When Mo4S3SeTe4 (space group P3m1, no. 156) (+1.6% biaxial strain in the (0001) plane) is calculated with r2SCAN-L, the calculated bandgap energy is 0.0 eV.
When RhCoW2 (space group Pmm2, no. 25) is calculated with PET-OMat-S (machine-learned potential), the incompressibility is 267 GPa.